Simulation summary

Fm-3m NbN(100) on P41212 TeO2(101)
functional: r2SCAN+rVV10
remark: this method failed a lab check: work of separation
work of interfacial separation: 1.47 J/m2

rhombohedral YOF(0001)/tetragonal RbN$_{3}$(100) junction
functional: r2SCAN+rVV10
work of interfacial separation: 0.36 J/m2
closest atomic contact across the interface: 2.62 Å
interface dipole: 0.55 eV

trigonal HfTe$_{2}$(0001)/hexagonal La(0001) junction
functional: r2SCAN+rVV10
work of interfacial separation: 1.61 J/m2
closest atomic contact across the interface: 3.18 Å
contact potential difference Φ(HfTe$_{2}$) − Φ(La): 1.46 eV

tetragonal Ba$_{3}$SiO$_{5}$(001)/tetragonal Ba$_{4}$Sb$_{2}$O(001) junction
functional: r2SCAN+rVV10
work of interfacial separation: 0.75 J/m2
closest atomic contact across the interface: 2.38 Å
interface dipole: -2.20 eV